DFT results

At the r2SCAN meta-GGA level, an H atom (neighbours Ga at 1.79 Å (which has 4 O); nearest O at 1.94 and 2.21 Å) at interstitial H (charge 0; as H on metal; nearest metals Ga at 1.8 Å, Ga at 2.5 Å, Ga at 2.5 Å, Ga at 2.8 Å and Ga at 3.0 Å) in amorphous Ga₂O₃ (remark: a learned potential made the glass; this form is never the stable one in HSE06) shows a ¹H isotropic hyperfine coupling constant of 946 MHz, a principal ¹H hyperfine coupling constant of least magnitude of 937 MHz, a principal value of A(¹H) with the second-largest magnitude of 946 MHz and a principal value of A(¹H) with the largest magnitude of 956 MHz.
At the HSE06 on r2SCAN geometries level, an H atom (neighbours Zn at 1.66 Å (which has 3 O), Zn at 1.80 Å (4 O); nearest O at 2.38 and 2.61 Å) at interstitial H (charge 0; as H on metal; nearest metals Zn at 1.7 Å, Zn at 1.8 Å, Zn at 2.5 Å, Zn at 3.1 Å and In at 3.3 Å) in amorphous In-Zn-O with In:Zn = 1:2 (remark: a learned potential made the glass; the structure isn't a minimum in HSE06; this form is never the stable one in HSE06) shows a ¹H isotropic hyperfine coupling constant of 486 MHz, a principal ¹H hyperfine coupling constant of least magnitude of 485 MHz, a principal value of A(¹H) with the second-largest magnitude of 485 MHz and a principal value of A(¹H) with the largest magnitude of 489 MHz.
According to r2SCAN meta-GGA, an H atom (no metal; nearest O at 2.22 and 2.25 Å; H at 0.771 Å) at an O vacancy holding two H (charge +1; as H2; the missing O was bonded to 3 Ga; nearest metals Ga at 1.9 Å, Ga at 2.4 Å, Ga at 2.8 Å, Ga at 3.0 Å and Ga at 3.2 Å) in amorphous In-Ga-Zn oxide (In:Ga:Zn = 1:4:1) (remark: not checked against measurements; a learned potential made the glass; this form is never the stable one in HSE06) has a ¹H isotropic hyperfine coupling constant of 268 MHz, a principal ¹H hyperfine coupling constant of least magnitude of 266 MHz, a principal value of A(¹H) with the second-largest magnitude of 267 MHz and a principal value of A(¹H) with the largest magnitude of 270 MHz.
According to LAK on r2SCAN geometries, an H atom (neighbours Ga at 2.02 Å (which has 4 O); nearest O at 1.88 and 2.27 Å) with the most spin in its sphere at interstitial H (charge 0; as H on metal; nearest metals Ga at 2.0 Å, Ga at 2.4 Å, Ga at 2.9 Å, Ga at 3.0 Å and Ga at 3.0 Å) in amorphous Ga-Zn oxide (Ga:Zn = 5:1) (remark: a learned potential made the glass; this form is never the stable one in HSE06) has a ¹H isotropic hyperfine coupling constant of 1157 MHz, a principal ¹H hyperfine coupling constant of least magnitude of 1148 MHz, a principal value of A(¹H) with the second-largest magnitude of 1157 MHz and a principal value of A(¹H) with the largest magnitude of 1165 MHz.
At the HSE06 on r2SCAN geometries level, an H that isn't a hydroxyl's at an O vacancy holding one H (charge 0; with one electron trapped on metals) in amorphous In-Ga-Zn oxide (In:Ga:Zn = 1:3:6) (remark: not checked against measurements; a learned potential made the glass; such forms are almost never the stable ones; some sites may ionize in a larger cell) shows a mean ¹H Fermi contact hyperfine coupling across 14 sites of 69 MHz, an isotropic part of the hydrogen-1 hyperfine tensor (lowest of 14 sites) of 2 MHz, an isotropic ¹H HFCC (max. of 14 sites) of 217 MHz, a SD (1σ) of ¹H a_iso over 14 sites of 77 MHz, an isotropic ¹H hyperfine coupling (mean over the 5 sites where it's bonded to 1 Ga and 1 Zn) of 63 MHz and an isotropic ¹H hyperfine coupling (mean over the 3 sites where it's bonded to 1 Ga and 2 Zn) of 70 MHz.
According to HSE06 on r2SCAN geometries, an H atom (neighbours Zn at 1.77 Å (which has 4 O), Ga at 2.09 Å (4 O); nearest O at 2.22 and 2.26 Å) with the most spin in its sphere at interstitial H (charge 0; as H on metal; nearest metals Zn at 1.8 Å, Ga at 2.1 Å, Ga at 2.4 Å, Ga at 2.6 Å and Ga at 3.3 Å) in amorphous phase of InGaZnO₄ (3 K/ps quench) (remark: a learned potential made the glass; the structure isn't a minimum in HSE06; this form is never the stable one in HSE06) has a ¹H isotropic hyperfine coupling constant of 1036 MHz, a principal ¹H hyperfine coupling constant of least magnitude of 1034 MHz, a principal value of A(¹H) with the second-largest magnitude of 1036 MHz and a principal value of A(¹H) with the largest magnitude of 1040 MHz.
At the r2SCAN meta-GGA level, an H atom (neighbours Ga at 1.63 Å (which has 3 O), In at 2.06 Å (5 O); nearest O at 2.64 and 2.65 Å) at an O vacancy holding one H (charge 0; as H on metal; the missing O was bonded to 2 In and 1 Ga; nearest metals Ga at 1.8 Å, In at 2.2 Å, In at 2.3 Å, Ga at 3.0 Å and Ga at 3.4 Å) in amorphous In-Ga-O with In:Ga = 1:2 (remark: not checked against measurements; a learned potential made the glass; this form is never the stable one in HSE06) shows a ¹H isotropic hyperfine coupling constant of 59.9 MHz, a principal ¹H hyperfine coupling constant of least magnitude of 55.6 MHz, a principal value of A(¹H) with the second-largest magnitude of 57.0 MHz and a principal value of A(¹H) with the largest magnitude of 67.0 MHz.
According to LAK on r2SCAN geometries, an H that isn't a hydroxyl's at an O vacancy holding one H (charge 0; with one electron trapped on metals) in amorphous In-Ga-O with In:Ga = 1:1 (remark: not checked against measurements; a learned potential made the glass; such forms are almost never the stable ones; some sites may ionize in a larger cell) has a mean ¹H Fermi contact hyperfine coupling across 5 sites of 17 MHz, an isotropic part of the hydrogen-1 hyperfine tensor (lowest of 5 sites) of 6 MHz, an isotropic ¹H HFCC (max. of 5 sites) of 39 MHz and a SD (1σ) of ¹H a_iso over 5 sites of 12 MHz.